crystal  space group  functional  result
monoclinic C₂H₁₀F₇N₂Ta  No. 15  r²SCAN+rVV10 shifted to the HSE06 gap  static index of refraction (electronic only) 1.50; high-frequency dielectric constant 2.24; index of refraction n for 589 nm light 1.51; birefringence in the long-wavelength limit 0.014; birefringence at 589 nm 0.014; νd 81
monoclinic Gd₂Si₂O₇  No. 14  r²SCAN shifted to the HSE06 gap  static index of refraction (electronic only) 1.74; high-frequency dielectric constant 3.02; index of refraction n for 589 nm light 1.76; birefringence in the long-wavelength limit 0.052; birefringence at 589 nm 0.054; νd 64
monoclinic Cs₂PbHg₂Te₄  No. 12  r²SCAN+rVV10 shifted to the HSE06 gap  static index of refraction (electronic only) 2.90; high-frequency dielectric constant 8.41; index of refraction n for 589 nm light 3.54; birefringence in the long-wavelength limit 0.276; birefringence at 589 nm 0.566; optical absorption edge at 1 μm⁻¹ (direct transitions only) 1.48 eV
triclinic C₁₂H₁₂CuN₂O₈  No. 2  r²SCAN+rVV10 shifted to the HSE06 gap  static index of refraction (electronic only) 1.70; high-frequency dielectric constant 2.88; index of refraction n for 589 nm light 1.72; birefringence in the long-wavelength limit 0.399; birefringence at 589 nm 0.424; νd 37
monoclinic C₄H₁₄Br₄N₂Pd  No. 14  r²SCAN+rVV10 shifted to the HSE06 gap  static index of refraction (electronic only) 2.10; high-frequency dielectric constant 4.39; index of refraction n for 589 nm light 2.68; birefringence in the long-wavelength limit 0.259; birefringence at 589 nm 0.978; optical absorption edge at 1 μm⁻¹ (direct transitions only) 2.34 eV
Ag2ZnSiS4  Pmn21  r²SCAN shifted to the HSE06 gap  static index of refraction (electronic only) 2.37; high-frequency dielectric constant 5.61; index of refraction n for 589 nm light 2.49; birefringence in the long-wavelength limit 0.083; birefringence at 589 nm 0.092; optical absorption edge at 1 μm⁻¹ (direct transitions only) 2.98 eV
Eu2SBr2  R-3m  r²SCAN+rVV10 shifted to the HSE06 gap  static index of refraction (electronic only) 2.30; high-frequency dielectric constant 5.28; index of refraction n for 589 nm light 2.48; birefringence in the long-wavelength limit 0.289; birefringence at 589 nm 0.083; optical absorption edge at 1 μm⁻¹ (direct transitions only) 1.94 eV
cubic LiZrIrGe  No. 216  r²SCAN shifted to the HSE06 gap  static index of refraction (electronic only) 3.83; high-frequency dielectric constant 14.7; index of refraction n for 589 nm light 4.43; optical absorption edge at 1 μm⁻¹ (direct transitions only) 2.72 eV; calculated optical absorption onset relative to Eg 0.45 eV; optical absorption edge at 10 μm⁻¹ (direct transitions only) 2.82 eV
Rb2CrVS4  C2/c  r²SCAN+rVV10 shifted to the HSE06 gap  static index of refraction (electronic only) 2.31; high-frequency dielectric constant 5.34; index of refraction n for 589 nm light 2.45; birefringence in the long-wavelength limit 0.564; birefringence at 589 nm 1.043; optical absorption edge at 1 μm⁻¹ (direct transitions only) 1.74 eV
trigonal KLiTeCl₆  No. 149  r²SCAN+rVV10 shifted to the HSE06 gap  static index of refraction (electronic only) 1.96; high-frequency dielectric constant 3.84; index of refraction n for 589 nm light 2.06; birefringence in the long-wavelength limit 0.027; birefringence at 589 nm 0.035; νd 12
monoclinic ThTe₂I₂  No. 12  r²SCAN+rVV10 shifted to the HSE06 gap  static index of refraction (electronic only) 2.58; high-frequency dielectric constant 6.68; index of refraction n for 589 nm light 3.12; birefringence in the long-wavelength limit 0.498; birefringence at 589 nm 1.203; optical absorption edge at 1 μm⁻¹ (direct transitions only) 2.04 eV
orthorhombic Li₃SbS₄  No. 31  r²SCAN shifted to the HSE06 gap  static index of refraction (electronic only) 2.10; high-frequency dielectric constant 4.39; index of refraction n for 589 nm light 2.19; birefringence in the long-wavelength limit 0.022; birefringence at 589 nm 0.026; νd 16